{"compound": "CeFe₄As₁₂", "space_group": "Im3̄, no. 204", "method": "r2SCAN", "number of 5d electrons per cerium atom in filled states": 2.3, "number of 4f electrons per cerium atom in filled states": 1.3, "occupied Ce 4f band center relative to the Fermi level [eV]": -1.02, "number of 3d electrons per iron atom in filled states": 7.0, "occupied Fe 3d band center relative to the Fermi level [eV]": -1.71, "number of 4s electrons per arsenic atom in filled states": 1.7}
{"compound": "KAg₂AsSe₃S", "space_group": "Cm, no. 8", "method": "r2SCAN+rVV10", "number of 3p electrons per potassium atom in filled states": 6.0, "K 3p-band center vs. VBM (occupied states) [eV]": -13.75, "number of 4d electrons per silver atom in filled states": 9.8, "Ag 4d-band center vs. VBM (occupied states) [eV]": -3.73, "number of 4s electrons per arsenic atom in filled states": 1.5, "As 4s-band center vs. VBM (occupied states) [eV]": -13.13}
{"compound": "Sc3RhZn8", "space_group": "R3m", "method": "r2SCAN", "number of 3d electrons per scandium atom in filled states": 2.2, "occupied Sc 3d band center relative to the Fermi level [eV]": -1.72, "number of 4d electrons per rhodium atom in filled states": 8.6, "occupied Rh 4d band center relative to the Fermi level [eV]": -2.26, "number of 3d electrons per zinc atom in filled states": 10, "occupied Zn 3d band center relative to the Fermi level [eV]": -7.65}
{"compound": "Ca₃YIn₁₂", "space_group": "P4/mmm, no. 123", "method": "r2SCAN", "number of 4d electrons per yttrium atom in filled states": 2.3, "occupied Y 4d band center relative to the Fermi level [eV]": -2.17, "number of 5s electrons per indium atom in filled states": 1.3, "occupied In 5s band center relative to the Fermi level [eV]": -5.22, "number of 5p electrons per indium atom in filled states": 2.1, "occupied In 5p band center relative to the Fermi level [eV]": -2.84}